{"compound": "TiPdTe4", "space_group": "P-3m1", "method": "PET-OMat-S (machine-learned potential)", "atomic volume [A^3/atom]": 27.0}
{"compound": "tetragonal ZrNbAs", "space_group": "I4/mmm, #139", "system": "-0.8% (001) biaxial strain", "method": "HISS", "remark": "doubtful", "elastic strain energy [meV atom⁻¹]": 2.679}
{"compound": "CsHSe", "space_group": "P21/m", "experimental value": "CsHSe (Pm-3m): formation enthalpy = -36.7 kcal/mol, or -0.53 eV/atom (298 K)", "method": "r2SCAN+D3(BJ)-ATM", "ΔH_f [eV/atom]": -0.86}
{"compound": "cubic HfIn₃N₄", "space_group": "Pm3̄m, #221", "method": "HSE06 hybrid DFT", "remark": "without LO-TO splitting", "highest phonon wavenumber at q = 0 (without LO–TO splitting) [cm-1]": 490}
{"compound": "trigonal AlBN₂", "space_group": "P3m1, #156", "system": "-1% (0001) biaxial strain", "method": "PET-MAD-S 1.6 (machine-learned potential)", "average lattice thermal conductivity at 300 K [W/m-K]": 41.13, "phonon thermal conductivity perpendicular to the c-axis at 300 K [W/m-K]": 36.98, "lattice thermal conductivity in the c direction at 300 K [W/m-K]": 49.41, "average κ_L at 300 K (isotopically pure) [W/m-K]": 41.63}
{"compound": "rhombohedral AuBiS₂", "space_group": "R3̄m, #166", "method": "r2SCAN meta-GGA", "atomic volume [A^3/atom]": 28.6}
{"compound": "BaMgPd2Zn2", "space_group": "P-3m1", "system": "+1% biaxial strain in the (11-20) plane", "method": "HSE06 hybrid DFT", "remark": "without LO-TO splitting", "highest phonon wavenumber at q = 0 (without LO–TO splitting) [cm-1]": 234}
{"compound": "orthorhombic YCoAl₂", "space_group": "Cmcm, #63", "method": "vdW-DF-cx", "electronic density of states near the Fermi level (within about 0.2 eV) [states/eV per atom]": 0.779}